r²SCAN+SOC gives RuCu₈Al₃ (P3m1) a mean density of states in a window of roughly ±0.4 eV centred on E_F of 0.364 states/eV per atom.

r²SCAN predicts that a sheet of ZnBi2F12 has an ionization potential of 10.99 eV.

BEEF-vdW gives La₂Rh₄ZnGa₃ (P-4m2) a mean density of states in a window of roughly ±0.4 eV centred on E_F of 0.509 states/eV per atom.

r²SCAN predicts that white tin (tin) has a cell parameter a of 5.850 Å, a unit cell dimension c of 3.227 Å, a mass density of 7.139 g cm⁻³, a mean NN distance of 3.034 Å and a Sn–neighbour distance averaged over the 6 closest atoms of 3.099 Å. Experimentally, it has a = 5.832, c = 3.181 Å (body-centred tetragonal, 298 K) and a density of 7.3 g/cm³ (white tin (β, body-centred tetragonal)).

r²SCAN+rVV10 predicts that the point defect Se_P in wurtzite-derived Zn₂PN₃ (substituted fraction x = 1/6) has a total spin magnetic moment of the cell of 1 μ_B and a highest spin moment of any atom of 0.381 μ_B.

OFR2 gives Ru substituting for Fe (site 2 of 2) in LiFeO3 (P1) (1 in 6) (remark: not the ground state; doubtful: it includes the strain energy of another functional's geometry) a substitution energy E_sub of 0.53 eV.

r²SCAN+rVV10 gives the point defect Cu_Rh (14-fold site) in Rh₃NiAl₄ (P4/mmm) (substituted fraction x = 1/12) a substitution energy E_sub of 1.87 eV.

r²SCAN gives Pd substituting for Ti in cubic SrTiO3 (Pm-3m) (1 in 8) a substitution energy E_sub of 9.15 eV.

PET-OMAD-S (machine-learned potential) gives Zr₅TiC₆ (C2/m) a formation energy per atom of -0.90 eV atom⁻¹.

SOGGA gives Pd₆CuZn₂ (Fmmm) a mean density of states in a window of roughly ±0.2 eV centred on E_F of 0.550 states/eV per atom.

optB88-vdW predicts that Ru₂NiB₂ (P4/mbm) has a mean density of states in a window of roughly ±0.4 eV centred on E_F of 0.660 states/eV per atom.

LDA+U gives Mn substituting for Mo in α-MoO3 (Pnma) (25% Mn) a total spin magnetic moment of the cell of 1 μ_B and a highest spin moment of any atom of 1.387 μ_B.